Simulation summary

Cs3SiSe3 (space group C2/m); diffusion Monte Carlo on cohesion (with LDA's fixed nodes, against r²SCAN); change in cohesive energy on going from DFT to diffusion QMC 0.05 eV/atom
tetragonal ordered Ba0.8Sr0.2O (space group I4/m, tetragonal); diffusion Monte Carlo on cohesion (with LDA's fixed nodes, against r²SCAN); change in cohesive energy on going from DFT to diffusion QMC -0.04 eV/atom
P4S5 (space group P21); diffusion Monte Carlo on cohesion (with LDA's fixed nodes, against r²SCAN+rVV10); change in cohesive energy on going from DFT to diffusion QMC -0.21 eV/atom
B4C (space group Cmc21); diffusion Monte Carlo on cohesion (with LDA's fixed nodes, against r²SCAN); change in cohesive energy on going from DFT to diffusion QMC -0.13 eV/atom
cubic BAs (space group F-43m, cubic); diffusion Monte Carlo on cohesion (with LDA's fixed nodes, against r²SCAN+rVV10); change in cohesive energy on going from DFT to diffusion QMC -0.13 eV/atom
SrC2-II; diffusion Monte Carlo on cohesion (with LDA's fixed nodes, against r²SCAN+rVV10); change in cohesive energy on going from DFT to diffusion QMC -0.11 eV/atom
orthorhombic Sc2S3 (space group Fddd, orthorhombic); diffusion Monte Carlo on cohesion (with LDA's fixed nodes, against r²SCAN+rVV10); change in cohesive energy on going from DFT to diffusion QMC -0.29 eV/atom
orthorhombic BaBeO2 (space group Cmce, orthorhombic); diffusion Monte Carlo on cohesion (with LDA's fixed nodes, against r²SCAN); change in cohesive energy on going from DFT to diffusion QMC -0.17 eV/atom
Sb5B22N22H2Br7F2 (space group P1); diffusion Monte Carlo on cohesion (with LDA's fixed nodes, against r²SCAN+rVV10); change in cohesive energy on going from DFT to diffusion QMC -0.09 eV/atom
BeAl2SiN4 (space group I-42m); diffusion Monte Carlo on cohesion (with LDA's fixed nodes, against r²SCAN); change in cohesive energy on going from DFT to diffusion QMC -0.01 eV/atom
orthorhombic Cs3SI (space group Cmcm, orthorhombic); diffusion Monte Carlo on cohesion (with LDA's fixed nodes, against r²SCAN); change in cohesive energy on going from DFT to diffusion QMC 0.09 eV/atom
hexagonal Ca3SiO5 (space group P6_3mc, hexagonal); diffusion Monte Carlo on cohesion (with LDA's fixed nodes, against r²SCAN); change in cohesive energy on going from DFT to diffusion QMC -0.05 eV/atom
C10H8 (space group P21/c); diffusion Monte Carlo on cohesion (with LDA's fixed nodes, against r²SCAN+rVV10); change in cohesive energy on going from DFT to diffusion QMC -0.03 eV/atom
monoclinic SrSiN2 (space group P2_1/c, monoclinic); diffusion Monte Carlo on cohesion (with LDA's fixed nodes, against r²SCAN+rVV10); change in cohesive energy on going from DFT to diffusion QMC -0.16 eV/atom
trigonal SiO2 (space group P3_121, trigonal); diffusion Monte Carlo on cohesion (with LDA's fixed nodes, against r²SCAN+rVV10); change in cohesive energy on going from DFT to diffusion QMC -0.07 eV/atom
triclinic Y4Zr3O12 (space group P-1, triclinic); diffusion Monte Carlo on cohesion (with LDA's fixed nodes, against r²SCAN); change in cohesive energy on going from DFT to diffusion QMC 0.11 eV/atom